Task: estimate the DFT (PBEsol) result for a neutral Ga-site vacancy (site 3 of 3) in monoclinic Mg6InGa5 in C2/m (24-atom supercell).
Answer: density of states within about 0.4 eV of the Fermi level 0.385 states/eV per atom

Task: estimate the DFT-LDA result for Ga replacing Al (12-fold site) in tetragonal CoAl4 in I4/mmm (1 out of 36).
Answer: density of states within about 0.4 eV of the Fermi level 0.445 states/eV per atom

Task: estimate the hybrid DFT (HSE06) result for trigonal ZrIrAs in P31m (remark: doubtful: the average over energy may be far from the value at the Fermi level itself, and can even change the other way).
Answer: density of states within about 0.4 eV of the Fermi level 0.412 states/eV per atom

Q: What does HISS give for tetragonal LaPdNiSb2 in P4/nmm?
A: The density of states within about 0.4 eV of the Fermi level is 0.314 states/eV per atom.

Task: estimate the MS-B86bl result for La2IrSn8 in Cmmm.
Answer: density of states within about 0.4 eV of the Fermi level 0.425 states/eV per atom

Task: estimate the rSCAN result for hexagonal Sc3Hf2Sb3 in P6_3/mcm.
Answer: density of states within about 0.4 eV of the Fermi level 0.603 states/eV per atom

Task: estimate the hybrid DFT (HSE06) result for N replacing C in rhombohedral Zr6InC in R-3 (1 out of 4).
Answer: density of states within about 0.4 eV of the Fermi level 0.654 states/eV per atom

Task: estimate the GFN1-xTB (tight binding) result for trigonal Si11C in P3m1.
Answer: density of states within about 0.4 eV of the Fermi level 0.097 states/eV per atom

Q: What does SCAN+rVV10 give for Ag replacing Fe (site 1 of 4) in tetragonal Fe4Co7Pt3 in P4mm (doped with 25% silver)?
A: The density of states within about 0.4 eV of the Fermi level is 0.570 states/eV per atom, the spin polarisation near the Fermi level is -49.45 %, the net spin moment of the cell is 23.11 μB and the largest spin moment on one atom is 2.947 μB.

Task: estimate the DFT (r2SCAN) result for vanadium replacing Mn in tetragonal Mn2Co5Ni in I4/mmm (1 out of 8) (remark: doubtful).
Answer: density of states within about 0.4 eV of the Fermi level 0.789 states/eV per atom, spin polarisation near the Fermi level -52.03 %, net spin moment of the cell 59.5 μB and largest spin moment on one atom 3.533 μB

Q: What does DFT-LDA give for tetragonal TiMo7 in P4/mmm?
A: The density of states within about 0.4 eV of the Fermi level is 0.545 states/eV per atom.

Task: estimate the DFT (r2SCAN) result for Ca replacing Y in tetragonal yttrium tetraboride (YB4) in P4/mbm (1 out of 8).
Answer: density of states within about 0.4 eV of the Fermi level 0.117 states/eV per atom

Q: What does DFT (PBEsol) give for rhombohedral BaSrCdHg3 in R3m?
A: The density of states within about 0.4 eV of the Fermi level is 0.658 states/eV per atom and the energy of mixing from BaSrHg4 and BaSrCd4 in the F-43m structure is -11.66 meV/atom.

Task: estimate the OFR2 result for Ga replacing Si in orthorhombic MoIrSi in Pnma (1 out of 8).
Answer: density of states within about 0.4 eV of the Fermi level 0.688 states/eV per atom

Task: estimate the TM result for a neutral P-on-Cu antisite in hexagonal Sr2CoCuP2 in P-6m2 (24-atom supercell).
Answer: density of states within about 0.4 eV of the Fermi level 0.519 states/eV per atom, spin polarisation near the Fermi level -38.09 % and largest spin moment on one atom 0.986 μB

Task: estimate the DFT (r2SCAN) result for a neutral O vacancy (site 2 of 4) in WRuIr2O8 in Cmm2 (24-atom cell).
Answer: density of states within about 0.4 eV of the Fermi level 0.419 states/eV per atom